Relaxed structures from a DFT study of an O vacancy near the interface of amorphous Y2O3 on amorphous SiO2

They can include metastable forms and reference structures, such as a clean host or a free molecule. Learned potentials proposed many of the starting structures, and made any amorphous part.

A periodic cell (O259Si70Y80, charge +2), relaxed in HSE06:
409
Lattice="11 11 0 -11 11 0 0 0 24.2653" pbc="T T T"
Y -9.789 11.969 0.018
Y 1.208 11.951 0.006
Si 1.235 5.878 0.184
Si 1.233 16.881 0.155
Y -1.958 6.664 0.43
Y -1.949 17.69 0.413
Y -3.7 9.623 0.492
Y 7.307 9.65 0.484
O -0.231 16.282 0.519
O -0.595 2.296 0.574
O -0.228 5.281 0.551
O 6.959 7.551 0.645
Si -6.724 11.883 0.627
Si 4.281 11.892 0.61
O -0.598 13.275 0.558
O 1.299 7.419 0.713
O -4.048 7.523 0.652
O 1.289 18.419 0.693
O -2.297 11.259 1.023
O 8.723 11.27 1.032
O 2.373 16.154 1.05
O 2.379 5.151 1.072
O -5.334 11.24 1.075
O 5.687 11.28 1.053
Y -5.875 6.666 1.155
Y 5.139 6.679 1.162
O -5.469 15.573 1.226
O 5.521 15.566 1.205
O -1.86 8.561 1.448
O -1.851 19.575 1.454
O -3.056 3.069 1.684
O -7.17 8.36 1.713
O 3.84 8.368 1.723
O -7.697 12.585 1.749
O 3.298 12.578 1.736
O -3.048 14.063 1.696
O -10.2 11.082 1.918
O 0.786 11.061 1.904
Y -7.231 14.739 2.1
Y 3.764 14.737 2.077
Y -0.92 3.946 2.291
Y -0.93 14.956 2.256
O -2.372 16.822 2.324
O -2.364 5.817 2.36
O -4.147 9.632 2.636
O 6.851 9.654 2.628
Y -3.867 12.077 2.642
Y 7.153 12.096 2.642
Y 2.084 7.043 2.828
Y -0.858 9.961 2.775
Y 2.078 18.047 2.809
Y -0.841 20.979 2.773
Y -3.362 7.705 3.143
Y 7.654 7.729 3.125
O -5.419 13.682 3.114
O 5.568 13.687 3.103
Y -4.039 4.413 3.228
Y -4.053 15.433 3.202
O -5.113 6.417 3.282
O 5.901 6.45 3.281
Y 1.861 12.079 3.438
Y -9.109 12.078 3.463
O 0.505 2.845 3.564
Y -6.209 9.422 3.628
Y 4.792 9.441 3.645
O 0.455 13.833 3.555
O 3.313 16.184 3.649
O 3.342 5.199 3.662
O 0.708 8.581 3.718
O 0.73 19.597 3.721
O 0.537 5.723 3.828
O 0.521 16.734 3.808
O -2.136 11.488 3.948
O 8.894 11.508 3.95
O -2.208 3.746 4.36
O -7.696 10.728 4.434
O -2.191 14.817 4.375
O -7.628 7.908 4.471
O 3.365 7.936 4.484
O -1.966 8.733 4.456
O 3.287 10.754 4.452
O -4.951 11.353 4.482
O 6.058 11.371 4.479
O -1.951 19.745 4.452
O -8.004 13.529 4.882
O 2.952 13.537 4.855
Y 1.719 4.33 5.037
Y -0.578 7.157 4.981
Y 1.678 15.33 5.013
Y -0.549 18.191 4.981
Y -0.992 2.038 5.106
Y -1.047 13.022 5.08
Y 5.079 13.188 5.147
Y 4.586 17.196 5.149
Y 4.599 6.229 5.168
O -4.685 8.348 5.233
O 6.327 8.378 5.232
Y -5.873 13.202 5.178
Y 7.615 10.246 5.347
O -10.311 11.336 5.299
O 0.641 11.342 5.255
Y -9.049 9.343 5.398
Y 1.904 9.356 5.385
Y -3.421 10.208 5.359
O -4.955 15.337 5.399
O 6.018 15.292 5.435
O -1.853 6.18 6.431
O 0.572 2.981 6.534
O 2.979 5.489 6.51
O 0.479 13.965 6.522
Y -3.014 15.422 6.509
O 2.967 16.431 6.507
O -1.804 17.238 6.461
O 0.651 7.898 6.645
O -2.769 13.117 6.57
O 0.707 18.874 6.639
Y -3.09 4.363 6.661
Y -8.825 12.387 6.723
Y 2.153 12.392 6.679
O 8.465 13.111 6.686
O 4.344 12.432 7.129
O -6.621 12.483 7.16
Y 6.516 7.939 7.446
O -6.741 8.107 7.403
O 4.302 8.136 7.398
O 6.752 10.431 7.421
Y -4.533 7.92 7.477
O -8.773 10.315 7.53
O 2.161 10.347 7.508
O -4.369 10.367 7.465
Y 2.38 7.046 7.925
Y 2.416 17.991 7.931
O -4.233 16.837 8.024
O -4.201 5.893 8.127
Y 0.048 9.944 8.317
Y 4.468 10.252 8.268
Y 0.137 20.877 8.335
Y -1.013 6.685 8.371
O -2.003 8.842 8.388
Y -6.6 10.188 8.38
Y -3.397 12.154 8.358
Y 7.736 12.165 8.441
Y -0.954 17.65 8.414
O -1.901 19.777 8.463
Y -0.026 3.198 8.604
Y -0.028 14.147 8.584
O -1.872 15.385 8.637
O -1.825 4.468 8.689
O 0.894 5.36 8.704
Y 4.44 13.848 8.749
O 2.185 13.19 8.808
Y -6.697 13.825 8.829
O 6.606 14.067 8.828
O 0.871 16.218 8.756
O -1.113 12.059 8.86
O -8.842 13.104 8.918
O -0.997 1.073 9.017
O 0.611 8.144 9.225
O 0.722 19.039 9.192
O -4.494 13.878 9.38
O 6.03 8.731 9.46
O -5.07 8.581 9.576
O 4.816 12.04 9.822
Y -3.673 15.889 9.837
Y -3.622 4.819 9.925
O -6.351 11.993 9.881
O 2.863 7.003 10.224
O 3.335 9.725 10.213
O 2.954 17.828 10.229
Y -3.118 9.046 10.298
O -2.25 6.882 10.419
Y 7.96 8.999 10.354
O -7.655 9.591 10.378
O -10.224 10.51 10.412
O -3.268 11.229 10.432
O 0.748 10.717 10.454
O -2.277 17.727 10.458
O 3.594 4.069 10.608
O 7.873 11.22 10.575
Y 2.635 11.815 10.568
Y 1.679 5.254 10.653
Y 1.763 16.139 10.652
Y -8.366 11.718 10.813
O 3.601 14.802 10.773
O 0.256 3.49 10.851
Y 4.728 7.998 11.004
Y 1.492 8.667 11.036
Y -1.202 11.796 11.007
O 0.374 13.73 11.043
O 5.52 5.857 11.117
Y 10.063 11.611 11.141
Y 1.441 19.516 11.122
Y -6.36 7.957 11.193
O 0.183 17.515 11.427
Y -4.856 12.541 11.486
O 5.648 16.297 11.523
O 0.168 6.632 11.62
Si 4.635 4.646 11.734
O -1.275 9.57 11.662
Y 6.162 12.108 11.711
Si -1.371 17.291 11.748
Si -1.426 6.484 11.762
O 7.486 13.92 11.789
O -1.259 20.423 11.769
O -1.989 4.976 11.98
O -2.753 13.313 12.015
Si 4.41 15.441 12.048
O -1.788 15.722 11.962
O 1.044 1.531 12.307
O 6.572 8.846 12.265
O -5.413 14.496 12.251
Si 0.398 2.982 12.367
O -4.534 8.998 12.415
O 3.991 11.761 12.401
O -6.854 11.865 12.524
Si 0.659 13.928 12.618
Si -2.48 3.639 12.765
O -7.913 8.342 12.848
O 3.393 8.416 12.762
O 3.384 16.518 12.824
O -1.13 2.702 12.925
O 3.529 5.299 12.87
Si -2.125 14.445 12.943
O 1.171 15.435 12.885
O -1.922 7.409 13.02
O 1.902 12.981 13.023
O -1.782 18.162 13.049
O 1.174 4.242 13.13
Si -1.442 8.956 13.131
O 4.464 14.176 13.127
Si -1.414 19.74 13.226
Si 3.511 12.849 13.447
O -0.712 13.712 13.435
O 6.562 11.149 13.54
Si 6.878 9.603 13.69
O 0.062 8.908 13.805
Si -4.115 9.702 13.811
O -4.75 11.25 13.841
Si 2.141 16.34 13.85
Si 2.283 5.165 13.866
O -2.479 9.886 13.927
O 0.071 19.873 13.87
Si -6.408 11.453 13.993
O 1.802 6.81 14.126
O 8.471 9.451 14.104
O -3.021 4.087 14.192
Si 3.26 7.936 14.239
O -2.946 15.048 14.174
O 1.25 17.607 14.185
Si -7.524 8.593 14.383
O -6.83 10.017 14.536
Si 0.915 8.123 14.907
O -6.546 7.425 14.969
O 6.137 8.858 14.955
O 3.503 12.447 14.991
Si 0.843 18.964 14.963
O 4.335 7.101 15.051
O -6.952 12.495 15.095
O -4.179 6.263 15.219
O -4.429 8.87 15.166
O 2.312 8.892 15.16
O 2.526 15.613 15.222
O -4.154 17.276 15.174
O 2.563 4.726 15.358
O 2.197 19.686 15.377
Si -3.636 4.783 15.503
Si -3.604 15.783 15.457
Si 5.835 7.441 15.652
Si -5.095 7.499 15.702
O -0.019 15.253 15.903
O 0.015 4.2 15.966
O -4.845 14.889 15.959
O 6.135 14.875 15.986
O 0.11 7.698 16.182
O -0.066 18.666 16.228
O 1.917 2.511 16.425
Si 1.563 4.064 16.449
Si 1.519 15.182 16.423
Si -7.684 12.718 16.518
Si 3.109 12.719 16.533
O -2.457 4.819 16.619
O -2.462 15.835 16.608
O 1.8 13.635 16.695
O -1.655 2.298 16.84
O -1.658 13.318 16.829
Si -1.215 14.863 16.935
Si -1.222 3.84 16.966
O 6.846 12.629 17.238
O 4.326 13.512 17.2
O -5.222 7.462 17.33
O 5.754 7.496 17.277
O -8.135 11.374 17.27
O 2.713 11.37 17.306
O -4.157 12.673 17.272
Si 5.862 13.926 17.254
Si -5.104 14.009 17.284
O -6.663 13.646 17.352
Si -0.388 7.944 17.72
O -1.883 8.518 17.659
O 1.653 16.12 17.736
Si -0.502 18.954 17.746
O -2.008 19.501 17.707
O 1.707 4.85 17.856
Si -2.645 12.576 17.881
Si 8.342 12.557 17.876
O -6.823 9.342 18.025
O 4.142 9.381 17.963
O -4.199 9.694 18.107
O 6.742 9.747 18.11
O -2.076 11.097 18.13
O 8.916 11.09 18.152
O -0.307 6.538 18.44
Si -5.419 8.677 18.397
Si 5.54 8.704 18.354
O -0.617 15.063 18.431
O -0.674 4.041 18.483
O 0.551 8.974 18.512
Si -2.657 9.653 18.514
Si 8.279 9.673 18.542
O 0.447 20.003 18.513
Si -7.574 10.649 18.587
Si 3.395 10.668 18.581
O 6.179 14.767 18.603
O -4.7 14.869 18.595
O -0.441 17.591 18.565
Si 0.429 5.162 18.831
Si 0.408 16.253 18.801
O 4.406 11.747 19.228
O -6.56 11.705 19.262
O -2.669 13.363 19.296
O 8.281 13.353 19.284
O -8.633 10.175 19.705
O 2.421 10.152 19.758
Si 7.055 14.231 19.863
Si -3.882 14.269 19.865
O -5.38 8.439 20
O 5.554 8.429 19.953
Si 1.128 9.23 20.011
Si 1.077 20.252 19.984
O -2.496 9.291 20.089
O 8.43 9.338 20.122
O 0.928 16.252 20.309
O 0.876 5.242 20.357
O -3.376 4.442 20.739
Si -6.014 12.169 20.703
Si 4.933 12.163 20.696
O -4.887 13.321 20.687
O 6.096 13.28 20.734
O 1.377 7.82 20.778
O -3.311 15.453 20.774
O 1.365 18.848 20.757
O 0.07 10.085 20.884
O 0.04 21.095 20.895
O 3.29 17.094 21.04
O 3.277 6.028 21.058
Si 1.708 17.324 21.239
Si 1.703 6.296 21.27
O -2.648 6.92 21.308
O 5.567 10.823 21.29
O -5.335 10.854 21.312
Si -5.52 9.245 21.432
Si 5.408 9.212 21.401
O -2.648 17.953 21.351
Si -2.7 8.52 21.477
Si 8.25 8.554 21.501
O -7.242 12.795 21.531
O 3.706 12.807 21.513
O -5.145 6.135 21.685
O 5.857 6.126 21.656
Si -3.602 5.671 21.758
Si -3.593 16.688 21.773
Si 4.373 5.798 22.228
O 4.134 8.828 22.197
O -6.791 8.885 22.246
O -4.079 8.934 22.242
O 6.844 8.926 22.234
Si 4.359 16.818 22.222
Si -0.311 10.03 22.46
O -6.564 15.186 22.54
O 4.382 15.202 22.512
Si -0.331 21.055 22.472
O -1.554 8.935 22.577
O -1.62 20.006 22.609
O 1.306 6.034 22.802
Si -7.329 13.774 22.819
Si 3.636 13.786 22.804
O 1.306 17.042 22.771
O -0.81 11.459 23.057
O 10.208 11.498 23.065
O -3.201 5.236 23.255
O 0.992 9.77 23.318
O -2.972 12.895 23.34
O 8.028 12.887 23.344
O -3.218 16.257 23.277
O 0.97 20.77 23.327
O 2.245 2.743 23.465
O 4.021 6.614 23.549
O 2.219 13.74 23.469
O 4 17.631 23.544
Y -8.139 8.74 23.94
Y 2.865 8.729 23.95
O -6.232 13.174 23.942
O 4.747 13.187 23.916
O -7.72 10.918 24.115
O 3.296 10.908 24.105
Y -4.188 14.428 24.116
Y 6.808 14.421 24.109
Si -1.748 12.346 24.179
Si 9.26 12.365 24.19

A periodic cell (O259Si70Y80, charge +1, net moment 1 μB), relaxed in HSE06:
409
Lattice="11 11 0 -11 11 0 0 0 24.2653" pbc="T T T"
Y -9.795 11.958 0.014
Y 1.19 11.955 0.017
Si 1.212 5.845 0.193
Si 1.231 16.894 0.154
Y -1.989 6.665 0.411
Y -1.95 17.698 0.426
O -0.607 2.281 0.546
Y -3.718 9.628 0.493
Y 7.288 9.65 0.49
O -0.617 13.279 0.547
O -0.23 16.291 0.528
O -0.265 5.277 0.552
O -4.07 7.528 0.635
O 6.951 7.553 0.649
Si -6.736 11.884 0.642
Si 4.252 11.893 0.622
O 1.292 7.393 0.701
O 1.286 18.435 0.684
O -2.307 11.258 1.022
O 8.711 11.263 1.024
O 2.384 16.171 1.036
O 2.333 5.109 1.095
O -5.343 11.247 1.087
O 5.66 11.28 1.058
Y -5.892 6.663 1.155
Y 5.136 6.677 1.165
O -5.488 15.57 1.233
O 5.507 15.56 1.213
O -1.875 8.557 1.444
O -1.863 19.582 1.46
O -7.176 8.364 1.705
O 3.824 8.358 1.721
O 3.262 12.585 1.736
O -3.066 14.064 1.697
O 7.927 14.053 1.691
O -7.721 12.58 1.756
O -10.22 11.089 1.915
O 0.764 11.083 1.914
Y -7.248 14.732 2.116
Y 3.739 14.739 2.089
Y -0.951 3.949 2.28
O -2.405 5.813 2.327
Y -0.944 14.967 2.271
O -2.385 16.832 2.329
O -4.157 9.634 2.63
O 6.833 9.653 2.624
Y -3.877 12.084 2.652
Y 7.123 12.085 2.651
Y 2.076 7.054 2.83
Y -0.88 9.979 2.769
Y 2.07 18.076 2.815
Y -0.862 20.994 2.782
Y -3.369 7.71 3.141
Y 7.64 7.731 3.136
O -5.44 13.677 3.119
O 5.538 13.672 3.101
Y -4.083 4.417 3.198
Y -4.073 15.429 3.208
O -5.126 6.432 3.278
O 5.886 6.452 3.288
Y -9.144 12.079 3.479
Y 1.841 12.089 3.465
O 0.452 2.846 3.575
Y -6.219 9.43 3.636
Y 4.786 9.434 3.649
O 0.445 13.853 3.56
O 3.301 16.196 3.648
O 3.315 5.201 3.668
O 0.72 8.622 3.714
O 0.726 19.629 3.731
O 0.518 5.746 3.817
O 0.512 16.751 3.795
O -2.141 11.511 3.956
O 8.865 11.522 3.961
O -2.213 3.811 4.357
O -1.976 8.758 4.44
O -7.714 10.737 4.434
O 3.288 10.757 4.42
O -2.205 14.832 4.36
O -1.971 19.768 4.444
O -7.638 7.92 4.471
O 3.362 7.931 4.484
O -4.964 11.357 4.482
O 6.043 11.367 4.487
O -8.045 13.546 4.879
O 2.932 13.548 4.874
Y 1.676 4.347 5.037
Y -0.559 7.213 4.966
Y 1.665 15.354 5.027
Y -0.561 18.211 4.966
Y -1.034 2.052 5.114
Y -1.06 13.058 5.104
Y 4.574 6.203 5.173
O -4.708 8.377 5.231
O 6.293 8.399 5.239
Y -5.911 13.192 5.189
Y 5.062 13.188 5.166
Y 4.567 17.194 5.16
O -10.346 11.37 5.308
O 0.639 11.372 5.294
Y -9.05 9.356 5.438
Y 1.937 9.375 5.407
Y -3.426 10.23 5.373
Y 7.588 10.244 5.377
O -4.994 15.322 5.38
O 6.005 15.301 5.378
O -1.849 6.27 6.405
O -1.863 17.295 6.413
O 0.492 3.019 6.546
Y -3.047 4.46 6.501
O 2.942 5.487 6.515
O 0.47 14.022 6.531
Y -3.056 15.473 6.514
O 2.961 16.453 6.516
O 0.674 7.909 6.622
O -2.756 13.167 6.583
O 8.301 13.182 6.624
O 0.691 18.854 6.628
Y 2.104 12.453 6.736
Y -8.875 12.447 6.755
O -6.681 12.526 7.183
O 4.31 12.516 7.169
O -6.822 8.189 7.398
O 4.195 8.19 7.417
O -4.368 10.428 7.44
O 6.664 10.463 7.435
Y -4.637 7.979 7.462
Y 6.382 7.984 7.461
O -8.833 10.385 7.532
O 2.158 10.39 7.498
Y 2.335 7.041 7.949
O -4.337 5.858 7.957
O -4.34 16.875 7.957
Y 2.349 18.011 7.968
Y 0.035 9.981 8.292
Y -1.032 6.734 8.366
O -2.012 8.879 8.385
Y -6.655 10.271 8.412
Y 4.347 10.305 8.357
Y -3.359 12.19 8.382
Y 7.689 12.188 8.401
Y -1.002 17.748 8.365
O -1.975 19.911 8.404
Y 0.084 21.001 8.378
Y -0.081 3.257 8.63
O -1.929 4.496 8.597
Y -0.103 14.259 8.617
O -1.93 15.501 8.584
O 0.838 5.354 8.717
O 0.843 16.333 8.727
Y 4.284 13.894 8.831
O 2.115 2.201 8.941
O -1.111 12.139 8.894
O 2.114 13.205 8.916
Y -6.711 13.879 8.862
O -1.076 1.144 8.953
O 0.585 8.131 9.171
O 0.618 19.133 9.198
O -4.488 13.91 9.332
O 6.511 13.894 9.411
O -5.114 8.704 9.521
O 5.915 8.771 9.502
Y -3.724 4.968 9.814
Y -3.731 15.946 9.814
O -6.385 12.069 9.922
O 4.588 12.088 9.908
O 2.779 7.016 10.299
Y -3.155 9.087 10.292
Y 7.885 9.095 10.283
O 3.239 9.729 10.277
O 0.696 10.648 10.3
O -2.356 17.871 10.336
O 2.806 17.968 10.272
O -2.361 6.87 10.354
O -7.728 9.711 10.363
O -10.271 10.645 10.401
O -3.256 11.248 10.458
O 7.757 11.262 10.481
O 3.612 4.157 10.65
O 3.626 15.118 10.634
Y 1.64 5.226 10.68
Y 1.653 16.194 10.69
Y 2.525 11.795 10.772
O 0.172 3.445 10.937
Y -8.417 11.792 10.867
O 0.165 14.384 10.914
O 5.53 5.968 11.045
Y 1.334 8.636 11.045
O -5.451 5.896 11.117
Y -6.391 8.004 11.15
Y 4.619 8.048 11.055
Y -1.112 11.758 11.06
Y 9.922 11.777 11.113
Y 1.386 19.601 11.113
Y 6.169 12.615 11.422
O 0.019 6.536 11.519
Y -4.832 12.578 11.495
O 0.02 17.502 11.491
O -1.236 9.489 11.619
O -1.27 20.515 11.635
Si 4.69 4.76 11.736
Si -1.567 6.415 11.707
Si -1.563 17.396 11.681
Si 4.659 15.705 11.776
O -2.223 4.922 11.896
O -2.221 15.905 11.86
O -2.695 13.311 12.029
O 8.295 13.325 12.059
O -5.302 14.599 12.13
O 5.583 14.508 12.261
O 0.945 1.53 12.41
O -4.546 9.032 12.378
O 6.468 8.956 12.42
O 0.886 12.439 12.374
Si 0.516 3.06 12.483
O 4.125 11.751 12.55
Si 0.491 13.979 12.459
O -6.842 11.934 12.571
O -7.909 8.361 12.812
O 3.244 8.606 12.781
Si -2.259 3.609 12.899
Si -2.264 14.597 12.87
O 1.638 15.052 12.929
O 3.685 16.432 12.943
O -2.009 18.341 12.943
O 1.605 4.214 12.951
O 3.77 5.474 12.963
O -2.011 7.365 12.965
Si -1.438 8.885 13.096
Si -1.416 19.852 13.087
O -0.76 3.32 13.436
O -0.769 14.3 13.417
O 0.098 19.725 13.669
O 0.053 8.8 13.752
Si 6.94 9.561 13.829
Si -4.098 9.695 13.78
Si 2.434 5.295 13.858
O 8.558 9.796 13.913
O -2.461 9.861 13.864
O -4.741 11.235 13.858
Si 2.375 16.181 13.859
O 1.569 6.678 14.022
O 6.142 11.018 14.026
Si 4.526 11.2 13.958
Si -6.393 11.459 14.022
O 1.342 17.427 14.042
O -3.159 15.05 14.111
O -3.151 4.03 14.151
Si -7.523 8.587 14.347
Si 3.541 8.711 14.322
O -6.88 10.032 14.544
Si 0.961 7.974 14.809
Si 0.863 18.798 14.783
O -6.534 7.44 14.947
O 4.43 7.586 15.039
O -4.404 8.848 15.13
O -4.19 6.23 15.22
O 6.641 8.765 15.205
O 2.209 8.947 15.188
O 3.787 11.793 15.228
O -6.871 12.488 15.168
O -4.322 17.163 15.244
O 2.157 19.579 15.286
O 2.647 4.81 15.365
O 2.652 15.675 15.353
Si -3.668 4.739 15.485
Si -3.674 15.707 15.469
Si -5.086 7.488 15.674
Si 5.897 7.454 15.762
O 0.063 4.242 15.982
O -4.845 14.769 16.028
O 6.099 14.853 16.021
O 0.06 15.178 15.98
O -0.104 18.649 16.049
O 0.179 7.661 16.158
O 1.901 13.414 16.26
O 1.969 2.563 16.371
Si 1.625 4.123 16.418
Si 1.618 14.992 16.392
Si -7.669 12.732 16.549
O -2.434 15.812 16.513
O -2.456 4.752 16.57
Si 3.169 12.493 16.561
O -1.595 2.269 16.846
Si -1.184 3.828 16.939
O -1.682 13.303 16.868
Si -1.21 14.844 16.935
O 6.893 12.591 17.198
O 4.338 13.391 17.181
O -5.211 7.458 17.305
O -8.173 11.405 17.305
Si 5.867 13.861 17.258
O 5.733 7.443 17.379
O -4.158 12.6 17.387
Si -5.099 13.938 17.372
O -6.665 13.615 17.453
O -1.789 8.524 17.639
O 2.607 11.376 17.564
Si -0.389 18.898 17.618
Si -0.294 7.936 17.681
O -1.921 19.391 17.723
O 1.748 4.845 17.865
O -6.77 9.382 17.948
Si -2.624 12.545 17.948
Si 8.387 12.511 17.853
O 1.773 15.644 17.87
O 4.193 9.415 17.974
O -4.132 9.66 18.079
O 6.813 9.667 18.108
O 8.955 11.027 18.096
O -2.02 11.079 18.181
O -0.11 17.517 18.348
O -0.253 6.544 18.446
Si -5.387 8.686 18.356
Si 5.565 8.698 18.408
O 0.498 19.983 18.426
O -0.672 4.048 18.468
O 0.643 8.948 18.522
Si -2.595 9.618 18.506
Si 8.358 9.595 18.515
O -0.707 15.073 18.465
Si -7.556 10.639 18.574
O 6.162 14.666 18.63
O -4.658 14.838 18.645
Si 3.419 10.62 18.722
Si 0.452 5.15 18.817
Si 0.493 16.101 18.788
O -6.544 11.667 19.288
O 4.48 11.679 19.319
O 8.29 13.277 19.279
O -2.641 13.318 19.372
O -8.592 10.103 19.684
O 2.505 10.03 19.904
Si -3.857 14.23 19.921
Si 7.084 14.176 19.874
Si 1.089 20.213 19.923
O -5.39 8.456 19.961
O 5.556 8.481 20.01
Si 1.143 9.174 20.05
O -2.471 9.23 20.078
O 8.482 9.297 20.105
O 0.906 16.2 20.328
O 0.883 5.193 20.353
O -3.344 4.417 20.708
Si -6.009 12.141 20.727
O -4.888 13.297 20.725
O 1.33 18.806 20.707
O 1.334 7.77 20.839
Si 4.974 12.153 20.78
O 6.144 13.26 20.806
O -3.307 15.417 20.837
O 0.066 21.08 20.838
O 0.079 10.062 20.885
O 3.274 17.078 21.03
O 3.27 6.022 21.069
Si 1.689 17.299 21.227
Si 1.687 6.239 21.288
O -2.632 6.88 21.325
O -5.314 10.838 21.342
O -2.645 17.918 21.332
Si -5.517 9.227 21.412
O 5.59 10.835 21.438
Si -2.692 8.482 21.472
Si 8.306 8.519 21.488
Si 5.46 9.22 21.481
O -7.246 12.762 21.546
O 3.715 12.815 21.526
O -5.148 6.099 21.628
Si -3.605 5.634 21.738
O 5.852 6.12 21.676
Si -3.599 16.675 21.797
Si 4.364 5.779 22.24
O -6.797 8.87 22.214
O -4.081 8.891 22.218
O 6.922 8.922 22.249
Si 4.36 16.813 22.201
O 4.221 8.794 22.308
Si -0.296 21.041 22.422
Si -0.319 10.02 22.462
O -6.566 15.163 22.525
O 4.373 15.203 22.519
O -1.557 8.918 22.577
O -1.539 19.944 22.57
O 1.292 5.95 22.812
Si -7.337 13.758 22.82
Si 3.618 13.795 22.816
O 1.3 17.052 22.768
O 10.196 11.462 23.041
O -0.828 11.451 23.05
O -3.238 5.202 23.244
O 0.978 9.768 23.331
O -2.991 12.891 23.339
O 8.018 12.873 23.333
O -3.228 16.269 23.308
O 1.01 20.786 23.277
O 2.231 2.731 23.454
O 2.193 13.745 23.461
O 4.022 17.637 23.521
O 3.99 6.565 23.572
Y -8.127 8.738 23.923
O 4.721 13.192 23.932
Y 2.849 8.722 23.97
O -6.246 13.175 23.956
O -7.718 10.911 24.122
O 3.272 10.909 24.112
Y -4.201 14.426 24.126
Y 6.789 14.395 24.116
Si -1.762 12.344 24.173
Si 9.254 12.342 24.169
